## hydroxylated m-HfO<sub>2</sub>(001) with 7.6 bridging OH/nm², band of the O-H stretch of OH bonded to three Hf (one mode per cell) at the reacting site before the step O-H* + O-HfCl3* → (O)2HfCl2* + HCl (earlier: HfCl4 binds at O-H and loses Cl as HCl; one surface proton had also moved), 1.1 nm² supercell
r²SCAN+rVV10 results
remark: such values missed their lab check in r2SCAN+rVV10
harmonic vibrational wavenumber ν̃: 3714 1/cm
anharmonic frequency (Morse estimate): 3522 1/cm
ν̃_harm with H replaced by ²H: 2703 1/cm

## clean Ru(0001) surface, band of the Si-C stretch of CH3 bonded to Si (the lower in wavenumber of 2 such; one mode per cell) at the reacting site after the step SiMe3* → SiMe2* + Me* (earlier: SiMe3(NMe2) dissociates at its bond to NMe2), 1.0 nm² supercell
rev-vdW-DF2 results
remark: such values missed their lab check in r2SCAN+rVV10; the product may have lower forms
harmonic vibrational wavenumber ν̃: 581 1/cm

## α-cristobalite SiO2(101) with 4.9 single silanols per nm², band of the bend of OH bonded to Hf and Si (one mode per cell) at the reacting site before the step O-HfBr3* + H2O → O-HfBr2(OH)* + HBr (earlier: HfBr4 binds at O-H and loses Br as HBr), 1.6 nm² cell
GGA-PBEsol results
remark: such values missed their lab check in r2SCAN+rVV10
harmonic vibrational wavenumber ν̃: 1161 1/cm

## clean Ir(111) surface, band of the antisymmetric deformation of CH3 bonded to C (4 modes per cell) at the reacting site after the step ZnEt* → Zn* + Et* (earlier: ZnEt2 dissociates at its bond to Et), 1.0 nm² supercell
rev-vdW-DF2 results
remark: such values missed their lab check in r2SCAN+rVV10; the product may have lower forms
harmonic freq. (intensity-weighted avg.): 1401 1/cm

## Si(100)-(2×1), with one H on each dimer atom, band of the antisymmetric C-H stretch of CH3 bonded to N (the lower in wavenumber of 2 such; 2 modes per cell) at the reacting site after the step Si-H* + Mo(NtBu)2(NMe2)2 → Si-Mo(NtBu)2(NMe2)* + HNMe2, 1.2 nm² cell
GGA-PBEsol results
remark: the product may have lower forms
harmonic freq. (intensity-weighted avg.): 2943 1/cm

## β-Si<sub>3</sub>N<sub>4</sub>(0001) covered with NH<sub>2</sub> (6.0 nm⁻²) and NH (6.0 nm⁻²), band of the rock of NH2 bonded to Si (4 modes per cell) at the reacting site before the step Ru(chd)(CO)3 → Ru(chd)(CO)2* + CO (chd = 1,3-cyclohexadiene), 1.5 nm² supercell
r²SCAN+rVV10 results
remark: such values missed their lab check in r2SCAN+rVV10; less sure, as it couples to atoms that were held
harmonic freq. (intensity-weighted avg.): 882 1/cm
ν̃_harm with H replaced by ²H: 704 1/cm

## hydroxylated α-Al2O3(0001), with 15.3 bridging OH per nm², band of the bend of OH bonded to two Al (mixed with the bend of OH bonded to two Al and Mo; the highest in wavenumber of 7 such; one mode per cell) at the reacting site before the step O-H* + (O)2MoF4* → (O)3MoF3* + HF (earlier: MoF6 binds at O-H and loses F as HF, then the grafted group loses F as HF to another O-H), 1.4 nm² cell
rev-vdW-DF2 results
remark: such values missed their lab check in r2SCAN+rVV10
harmonic vibrational wavenumber ν̃: 1052 1/cm

## ordered Hf<sub>0.5</sub>Zr<sub>0.5</sub>O<sub>2</sub> [Pc], lanthanum-on-hafnium substitution neighboring hydrogen at an interstitial site (La<sub>Hf</sub>–H<sub>i</sub>), polar orthorhombic phase, Hf and Zr in alternate (001) planes, charge -2, C1 symmetry, local vibrational mode: the 3rd highest of 3
r²SCAN results
ω<sub>harm</sub>: 1139 1/cm
wavenumber ν̃ in the harmonic approximation for ²H on the defect's H site: 846 1/cm
harmonic LVM frequency with one ¹⁶O located 2.22 Å from the defect H replaced by ¹⁸O: 1137 1/cm

## bixbyite indium oxide, nitrogen-on-oxygen substitution neighboring a titanium-on-indium substitution (N<sub>O</sub>–Ti<sub>In</sub>), charge +2, C1 symmetry, local vibrational mode: the highest of 2, mainly a stretch of O-N
PBEsol at r²SCAN's lattice results
remark: its lab check passed, but had no case like this
ω<sub>harm</sub>: 819 1/cm

## monoclinic gallium oxide, beryllium-on-gallium substitution neighboring an iron-on-gallium substitution (Be<sub>Ga</sub>–Fe<sub>Ga</sub>), charge +1, at a 4-fold site of Ga and a 6-fold site of Ga, C1 symmetry, local vibrational mode: the 2nd highest of 2
r²SCAN results
remark: its lab check passed, but had no case like this; may lie within the host's longitudinal optical band
ω<sub>harm</sub>: 857 1/cm

## cubic indium phosphide [F-43m], magnesium-on-indium substitution neighboring a phosphorus-on-indium antisite defect (Mg<sub>In</sub>–P<sub>In</sub>), charge 0, C1 symmetry, local vibrational mode: the 9th highest of 12 found about its light atoms, in a phonon gap
r²SCAN results
remark: its lab check passed, but had no case like this; further local modes may be missing
ω<sub>harm</sub>: 207 1/cm
harmonic vibrational wavenumber after ²⁴Mg → ²⁶Mg substitution of the defect Mg atom: 205 1/cm

## amorphous InGaZnO<sub>4</sub> surface model (OH coverage = 6.9 nm⁻²), band of the bend of OH bonded to two Zn (mixed with the bend of OH bonded to Ga; the higher in wavenumber of 2 such; one mode per cell) at the reacting site before the step O-SiH3* + H2O → O-SiH2(OH)* + H2 (earlier: SiH3(NiPr2) binds at O-H and loses NiPr2 as HNiPr2), 1.2 nm² supercell
GGA-PBEsol results
remark: such values missed their lab check in r2SCAN+rVV10; one small patch, and a learned potential made the glass
harmonic vibrational wavenumber ν̃: 895 1/cm